When a TiV2C2(11-20) slab (R-3m) (8.8 Å slab) is calculated with DFT (r2SCAN), the D(E) averaged from about 0.2 eV below to about 0.2 eV above EF is 0.565 states/eV per atom. We ran PET-OMat-S (machine-learned potential) on a La2H5(110) slab (I41/amd) (3.9 Å slab) and found that its surface energy per unit area is 0.7 J m⁻². We ran DFT (r2SCAN) on an Au2Cu3InSn6(11-20) slab (R-3) (11.2 Å slab) and found that its D(E) averaged from about 0.2 eV below to about 0.2 eV above EF is 0.321 states/eV per atom. When Ga12Sn3Sb6TeS2 (Fmm2) is calculated with hybrid DFT (HSE06), the enthalpy of mixing ΔH_mix from the Fmm2 end members Ga4SnSb2Te and Ga4SnSb2S is -4.410 meV atom⁻¹. We ran PET-OMat-S (machine-learned potential) on CoCu6 (R-3m) and found that its lowest optical-branch frequency at the BZ center (negative for an imaginary mode) is 48.92 cm⁻¹. We ran hybrid DFT (HSE06) on Sn replacing Si (SnSi) (6-fold site) in Zr10Si7 (P-31m) (1 in every 21 substituted) and found that its D(E) averaged from about 0.4 eV below to about 0.4 eV above EF is 0.454 states/eV per atom. We ran DFT (r2SCAN) on Rh replacing Si (RhSi) (4-fold site) in γ-Si3N4 (16.7% Rh substitution) (remark: doubtful: the moment doesn't fit the electron count, so bands are partly filled on this k-mesh) and found that its total spin moment per cell is 0.760 Bohr magnetons and its largest atomic spin magnetic moment is 0.477 Bohr magnetons. When a neutral Ti-on-Pd antisite defect (TiPd) in Ti2PdN (R-3m) (28 atoms per supercell) is calculated with rev-vdW-DF2 (remark: doubtful: the average over energy may be far from the value at the Fermi level itself, and can even change the other way), the D(E) averaged from about 0.4 eV below to about 0.4 eV above EF is 0.716 states/eV per atom. When Te4AsP3S2 (Cm) is calculated with r2SCAN+D3(BJ) (remark: doubtful), the relative permittivity εr (electronic contribution, averaged over directions) is 19.14 and the direction-averaged n(0) is 4.375. We ran hybrid DFT (HSE06) on a neutral Ag vacancy in YScAgIn (F-43m) (32-atom cell) and found that its D(E) averaged from about 0.4 eV below to about 0.4 eV above EF is 0.517 states/eV per atom. When the (110) surface of Co4Ni (I4/m) (11.6 Å film) is calculated with DFT (r2SCAN), the vacuum work function is 4.2 eV. We ran DFT (PBEsol) on Ga5NP3As (R3m) and found that its volume per atom is 19 Å3/atom. We ran hybrid DFT (HSE06) on a LiSeAsS(010) slab (Cm) (13.2 Å slab) and found that its computed minimum direct band gap is 1.053 eV. We ran DFT (r2SCAN) on B substituting for C (next to 3 V and 3 Zr) in Zr3VIn2C2 (P3m1) (1 in 8) (remark: doubtful: the cells may be in different spin or electronic states, so their differences needn't come from the stated change) and found that its substitution energy E_sub is 0.4 eV. We ran HLE17 on Pb replacing Bi (PbBi) in LaBiAl2O6 (R32) (1 in every 4 substituted) and found that its total spin moment per cell is 1.004 Bohr magnetons and its largest atomic spin magnetic moment is 0.184 Bohr magnetons. When a KRhTe2(10-10) slab (P-3m1) (14.1 Å slab) is calculated with DFT (r2SCAN), the valence band maximum below the vacuum level is 4.1 eV. We ran DFT (r2SCAN) on the (100) surface of HfTi2Al2 (P4/mbm) (11.1 Å film) and found that its D(E) averaged from about 0.2 eV below to about 0.2 eV above EF is 1.038 states/eV per atom. We ran DFT (r2SCAN) on a neutral Ca vacancy defect (VCa) in CaCu4In (F-43m) (24-atom cell, μi = μi(pure element)) and found that its formation enthalpy is 2.2 eV. When Pb substituting for Al in GaAlNP (P-4m2) (1 in 8) is calculated with r2SCAN+rVV10+SOC, the substitution energy E_sub is 3.5 eV. We ran SG4 on Zr replacing La (ZrLa) (site 3 of 3) in BaLa5Sb6 (C2/m) (1 in every 15 substituted) (remark: doubtful: it includes the strain energy of another functional's geometry) and found that its substitution energy E_sub is 1.0 eV. We ran HSEsol on P substituting for N in Sc3SnN2 (P63/mmc) (1 in 12) and found that its D(E) averaged from about 0.4 eV below to about 0.4 eV above EF is 0.193 states/eV per atom. We ran DFT (PBEsol) on a neutral Zn vacancy (8-fold site) in Sr3Zn8Ga3 (P-1) (28-atom cell) and found that its D(E) averaged from about 0.4 eV below to about 0.4 eV above EF is 0.441 states/eV per atom. We ran hybrid DFT (HSE06) on Pt replacing Zn (PtZn) in stannite Cu2ZnGeS4 (1 in every 4 substituted) and found that its computed largest energy gap near the Fermi level is 0.943 eV and its computed HOMO-LUMO gap is 0.000 eV. Measurements on undoped Cu2ZnGeS4 (stannite, I-42m) find a band gap of 2.25 eV (300 K, direct). We ran HISS on the (101) surface of SrCo2Sb2 (I4/mmm) (8.0 Å film) and found that its D(E) averaged from about 0.2 eV below to about 0.2 eV above EF is 0.348 states/eV per atom, its spin polarisation near the Fermi level is 50.82 % and its largest atomic spin magnetic moment is 1.806 Bohr magnetons.